First-principles data

According to r²SCAN, Sr(BF<sub>4</sub>)(PF<sub>6</sub>) [P-62m, No. 189] has a NLO coefficient d<sub>powder</sub> of 0.00 pm/V, a d<sub>max</sub> for E(2ω) ∥ E(ω) of 0.01 pm/V and a Miller's ratio of 0.006 pm/V. At the r²SCAN level, ScIn<sub>2</sub>AlO<sub>6</sub> [R3, No. 146] shows a NLO coefficient d<sub>powder</sub> of 1.50 pm/V, a d<sub>max</sub> for E(2ω) ∥ E(ω) of 2.21 pm/V and a Miller's ratio of 0.049 pm/V. At the r²SCAN level, CdZnSeS [R3m, No. 160] shows a NLO coefficient d<sub>powder</sub> of 17.8 pm/V, a d<sub>max</sub> for E(2ω) ∥ E(ω) of 39.7 pm/V and a Miller's ratio of 0.133 pm/V. According to r²SCAN, Mg<sub>2</sub>HgTe<sub>3</sub> [Cc, No. 9] has a NLO coefficient d<sub>powder</sub> of 42.3 pm/V, a d<sub>max</sub> for E(2ω) ∥ E(ω) of 65.3 pm/V and a Miller's ratio of 0.242 pm/V.